An O atom (neighbours Zn at 1.98 Å (which has 4 O), In at 2.11 Å (6 O), In at 2.13 Å (6 O), Zn at 2.19 Å (5 O)) in low-density amorphous InGaZnO4 (5.53 g/cm³) (pristine, quenched model 1, 1 eV broadening, energies calibrated against the measured ZnO peak) was studied in LAK with a full core hole on r²SCAN geometries (remark: such values missed their lab check; a learned potential made the glass), where its O K-edge onset energy (σ = 0.25 Mb) equals 531.41 eV, its spectral centroid Ec of the oxygen K-edge absorption in the range 528 to 548 eV equals 538.32 eV, its O K-edge XANES peak energy (peak 1 of 2) equals 533.4 eV and its position of the 2nd of 2 oxygen K-edge absorption peaks equals 537.9 eV.
Within CCSD(T)//ωB97X-D3(BJ), the ionizing collision of an electron with a free CH2OH molecule producing HOCH + H⁺ + 2e (parent molecule: hydroxymethyl radical) (remark: not checked against measurements) is found to have a thermochemical onset at 0 K of 17.06 eV.
Within r²SCAN+rVV10, the reaction Ru(chd)(CO)3 → C9H7O3Ru* + H* (by C-H scission, on the surface's metal atoms; Ru(chd)(CO)3 = tricarbonyl(1,3-cyclohexadiene)ruthenium) at a full inhibitor layer of butanal (bound by butanal → C4H7O* + ½ H2; 5.6 per nm²), less one molecule per cell, on clean TiN(100) (1.78 nm² surface unit cell) (remark: not checked against measurements; a product has no bond to the surface, and might desorb) is found to have a reaction energy from the separated reactants to the adsorbed products of 1.32 eV.
A free-standing 1.07 nm thick (001) film of TiSi2 in Fddd (with a the shortest axis and c the longest, 5 atomic layers, with 5.1 H atoms/nm² adsorbed in an ordered layer on the top face) was studied in DFT (r2SCAN), where its N(EF) per atom of the conductor equals 0.394 states/(eV atom).
The Ag interstitial in wurtzite zinc oxide (in the lowest-energy configuration along its migration path) was studied in DFT (r2SCAN) (remark: a rival form or path lies close; not checked against measurements), where its lowest principal elastic dipole moment at charge +1 and EF = Ev (positive sign: defect expands the lattice) equals 17.1 eV, its second-largest principal value of the elastic dipole tensor Pij at q = +1 with the Fermi level at the valence band edge (positive sign for expansion) equals 17.3 eV and its elastic dipole tensor, max. principal value (q = +1, EF at VBM, > 0 for expansion) equals 19.1 eV.
hydroxylated monoclinic HfO2(001) (7.6 bridging OH per nm²) with adsorbed NH2 (adsorbed as the whole molecule, 0.95 per square nanometre) was studied in r²SCAN+rVV10 (remark: not checked against measurements), where its adsorption energy (negative if bound) equals -1.04 eV.
Within DFT (r2SCAN), Nb substituting for Si in zircon-type ZrSiO4 (remark: the spin is unsure) is found to have a number of unpaired electrons in the +1 charge state of 0.0, a number of unpaired electrons in the 0 charge state of 1, a number of unpaired electrons in the -1 charge state of 2, a local magnetic moment on the Nb atom in charge state 0, within its PAW sphere of 0.65 μB and a local magnetic moment on the Nb atom in charge state -1, within its PAW sphere of 1.23 μB.
Within HSE06+rVV10 on r²SCAN+rVV10 geometries, one Mn atom on suspended single-layer 1H-MoSe2 with a vacancy cluster of one Mo plus its six nearest-neighbour Se atoms (remark: the same calculation in r2SCAN+rVV10 missed its lab check; the empty opening is metastable) is found to have an ETS − E_free atom for penetration through the sheet of -3.97 eV and a ΔETS for passing through the sheet (ref. adatom on pristine sheet) of -3.30 eV.
Within HSE06 on r²SCAN+rVV10 geometries, a Pca2_1 Hf0.5Zr0.5O2 (001) slab in vacuum (2 cation layers) ([001] polar axis, layer-by-layer Hf/Zr ordering, in-plane lattice vectors relaxed, as-cut reference areas, adsorbate-free, faces assigned by as-cut polarity) (remark: not checked against measurements; the film left that phase as it relaxed, and what it became depends on the search) is found to have a slab energy in excess of the bulk crystal divided by the total area of both surfaces of 0.637 J/m^2, a total energy relative to the bulk m-phase (P21/c) of 593.1 meV per cation and a vacuum level of the positively polarized surface relative to the negatively polarized surface of 0.00 eV.
the gas-phase dissociative electron attachment e⁻ + Si(OH)3(OEt) → Si(OH)2(OEt)⁻ + OH was studied in CCSD(T)//ωB97X-D3(BJ) (remark: not checked against measurements), where its thermochemical onset at 0 K equals 4.53 eV.
Within RPBE//r²SCAN+rVV10, the reaction AlMe3 → C3H8Al* + H* (by C-H scission; AlMe3 = trimethylaluminium) on clean molybdenum (110) surface (1.12 nm² surface unit cell) (remark: not checked against measurements) is found to have a reaction energy from the separated reactants to the adsorbed products, with the surface annealed of -1.46 eV.
Ru(acac)(CO)2 adsorbed on Ru(0001) precovered with 15.7 Si per nm² (1.59 nm² cell, acac: acetylacetonate) was studied in optB88-vdW//rev-vdW-DF2 (remark: the same calculation in rev-vdW-DF2 missed its lab check on clean surfaces; the search may have missed a lower arrangement of the layer; it binds differently on the clean surface), where its adsorption energy difference from the bare surface (positive if weaker) equals -0.04 eV.